DFT results

We ran DFT-PBEsol on the (11-20) surface of Ga3PSb2 [No. 156] (slab thickness = 6.3 Å) and found that its electron affinity (EA) is 4.76 eV.
When a neutral H interstitial in Ba4Ni [Fdd2] (30-atom cell, Ni-rich) is calculated with DFT-r2SCAN, the defect formation enthalpy ΔHf is -0.71 eV.
When Al2Sc3YN6 [No. 12] is calculated with DFT-r2SCAN, the length of lattice vector a is 13.59 Å, the unit-cell edge length b is 3.168 Å and the c-axis lattice parameter is 6.310 Å.
When the (100) surface of In5P3As2 [No. 5] (slab thickness = 18.8 Å) is calculated with optB86b-vdW, the electron affinity (EA) is 3.80 eV.
We ran DFT (LDA) on the (110) surface of Zr6Hf3N [No. 36] (slab thickness = 8.3 Å) (remark: doubtful: it includes the strain energy of another functional's geometry) and found that its surface energy is 1.92 J/m2.
We ran DFT-PBEsol on a neutral O_i center in SnRhHf [No. 190] (simulation box of 36 atoms) and found that its D(E) averaged from about 0.4 eV below to about 0.4 eV above EF is 0.342 states/eV per atom.
When the (110) surface of NiPS [No. 14] (slab thickness = 7.7 Å) is calculated with DFT-PBEsol, the work function is 5.13 eV.
When a P_O center (site 1 of 4) in SnHf3O8 [No. 3] (1-in-16 replacement) is calculated with DFT-PBEsol, the substitution energy E_sub is 8.19 eV.
When Ti5GeSi2 [Fmmm] is calculated with WC, the D(E) averaged from about 0.4 eV below to about 0.4 eV above EF is 1.035 states/eV per atom.
When CdPb3SSe3 [No. 44] is calculated with PET-OMat-S (machine-learned potential) (remark: doubtful: it includes the strain energy of another functional's geometry), the E_form is -0.49 eV/atom.
When the (010) surface of Hg2Cd3Se2Te3 [No. 8] (slab thickness = 4.5 Å) is calculated with DFT-HSE06, the VBM depth below vacuum is 5.84 eV.
When a neutral Vac_Zr center in Fe5Ti4Zr [No. 123] (simulation box of 40 atoms) is calculated with DFT-r2SCAN, the largest atomic shift in the host crystal is 0.140 Å.
When the (110) surface of Cs3BP2 [C2/c] (6.6 Å film) is calculated with DFT-PBEsol, the surface energy is 0.19 J/m2.
When MgCa3O8 [No. 148] is calculated with DFT (LDA) (remark: doubtful: it includes the strain energy of another functional's geometry), the E_form is -2.18 eV/atom.
We ran LC-ωPBE on Bi substituting for Mg (next to 2 S and 2 Te) in Mg3Zn3S2Te4 [P1] (1 in 9) (remark: doubtful) and found that its calculated largest gap near EF is 5.456 eV.
We ran DFT-r2SCAN on a Cl_Se center (next to 3 Zr) in ZrSrSe3 [No. 62] (1-in-24 replacement) and found that its length of lattice vector a is 9.047 Å, its unit-cell edge length b is 3.979 Å, its c-axis lattice parameter is 14.52 Å, its avg. dopant–NN distance (3 neighbors) is 2.778 Å and its volumetric strain based on volume per atom is -0.459 %.
We ran DFT-HSE06 on the (10-10) surface of NiZn2Al6 [P-62m] (17.9 Å film) (remark: doubtful: it includes the strain energy of another functional's geometry) and found that its surface energy is 0.86 J/m2.
We ran DFT-HSE06 on CoPt2Cu [R3m] (remark: doubtful: it includes the strain energy of another functional's geometry) and found that its E_form is -0.14 eV/atom.
We ran DFT-r2SCAN on the (110) surface of MnP-type IrSi [Pnma] (9.8 Å film) and found that its mean nearest-neighbour distance is 2.359 Å, its film thickness (nucleus to nucleus) is 9.060 Å and its separation of the closest pair of atoms is 2.302 Å.
We ran DFT-r2SCAN on the (101) surface of Ni4Pt5Fe4 [No. 87] (slab thickness = 10.3 Å) and found that its surface energy is 2.34 J/m2.
We ran DFT-PBEsol on Bi2Al2Pt4Zr3Hf [No. 5] and found that its E_form is -0.91 eV/atom.
We ran DFT-PBEsol on Rh2FeTi3 [No. 123] and found that its cell volume per atom is 13.8 Å3/atom.
When the (001) surface of Mo3Ge2Si4 [No. 139] (slab thickness = 11.9 Å) is calculated with DFT-r2SCAN, the mean nearest-neighbour distance is 2.559 Å, the film thickness (nucleus to nucleus) is 10.40 Å and the separation of the closest pair of atoms is 2.475 Å.
When the (10-11) surface of Sn3Sb2Se6 [P-31m] (9.3 Å film) is calculated with DFT (LDA), the VBM depth below vacuum is 4.11 eV.